{"formula": "trigonal Y2SI2", "sg": "P-3m1, #164", "xc": "LDA", "net magnetization [μB per atom]": 0.00}